ScVTe10 in Amm2, sheet, 2 layers / PBE+D3(BJ) / cleavage energy 0.39 J/m²